Calculations on Sr$_3$CaMn$_2$O$_6$ (Cm) with DFT-r2SCAN yield a total magnetic moment per atom of 0.63 μB/atom.
Calculations on RbCdVF6 (Imma) with DFT-r2SCAN yield a total magnetic moment per atom of 0.00 μB/atom.